Simulation summary

compound & case & method & remark & ε(+3/+1) − E_VBM of bixbyite In2O3 [eV] \\
\hline
O vacancy–H complex near the amorphous Al2O3/bixbyite In2O3(001) interface & 0.1 Å deep in a-Al2O3, measured from interface 1 & HISS & one site in one model; the passivant doesn't stay bonded at the defect; the same calculation in HSE06 missed its lab check & 3.01 \\